Computed values

An O atom (bonded to 2 In and 1 Zn at 1.95 to 2.12 Å) in InGaZnO₄ in the amorphous phase (defect-free, quenched sample 2) was studied in HSE06 on r2SCAN geometries (remark: such values missed their lab check; a learned potential made the glass), where its ¹⁷O C_Q equals 4.92 MHz.